Simulation summary

1. monoclinic Ni10CoMn (C2/m): SOGGA mean atomic volume 10.4 A^3/atom